compound; system; functional; remark; E_bind (S_O⁺⁸ + Y_Hf⁻¹ ⇌ (S_O–Y_Hf)⁺⁷, positive = bound) [eV]
monoclinic hafnium oxide; nearest-neighbor Y_Hf–S_O pair; HSE06; "S_O–Y_Hf(+7) may not be converged; S_O(+8) may not be converged; a level of S_O–Y_Hf may be missing"; 1.77